## sinoite (disilicon dinitride oxide), (010)-oriented surface, 11.1 Å slab
DFT (LDA) results
ionisation energy: 6.86 eV

## ordered Hf0.5Zr0.5N (P-6m2), (11-20)-oriented surface, 7.8 Å slab
DFT (PBE) results
remark: doubtful: it includes the strain energy of another functional's geometry
surface energy per unit area: 2.73 J m⁻²

## LaBiOSe2 (P4/nmm), (100)-oriented surface, 8.2 Å slab
PBE+D3 results
CBM depth below vacuum: 4.13 eV

## ordered Zr0.5Ti0.5O2 (P21212), (010)-oriented surface, 12.8 Å slab
DFT (PBE) results
CBM depth below vacuum: 3.90 eV

## thortveitite-type manganese pyrovanadate, (010)-oriented surface, 12.8 Å slab
DFT (r2SCAN) results
net magnetic moment μ: 0.91 μB per atom

## K2PdCl6 (potassium hexachloropalladate(IV)) (Fm-3m), point defect Se_Cl, 1/24 substitution
DFT (PBE) results
average distance from the dopant site to its nearest neighbor: 2.501 Å
change in cell volume per atom: -0.540 %

## titanium palladium silicide (TiPdSi2) (P21/m)
DFT (PBE) results
mean density of states in a window of roughly ±0.4 eV centred on E_F: 0.431 states/eV per atom

## Au4Cu (R-3m), (10-11) surface, 7.6 Å film
DFT (r2SCAN) results
work function φ: 5.07 eV